DFT results

PBEsol ΔSCF on r²SCAN geometries predicts that the Be-F pair (Be_Ga–F_i) in hexagonal gallium(III) nitride (charge 0, atom: F with 1 N at 1.54 Å and 1 Be at 1.62 Å, part of the defect) (remark: such values missed their lab check, which had only other elements) has a core-level F 1s binding-energy shift (relative to F on N's site at charge +2) of -0.58 eV.
PBEsol ΔSCF on r²SCAN+rVV10 geometries predicts that an F atom (in a molecule with no bond to the surface; bonded to Cl; accepting 2 H bonds from O; one of 2 alike) of intact adsorbed ClF3 on hydroxylated α-Al2O3(0001) slab carrying 15.3 bridging OH groups per square nanometer of surface (coverage = 0.73/nm2) (remark: not checked against measurements; less sure, as electrons probably drifted into a level that the hole pulls down) has a core-level F 1s binding-energy shift (relative to F bonded to Cl in gaseous ClF3, F-Cl 1.71 Å) of -3.06 eV.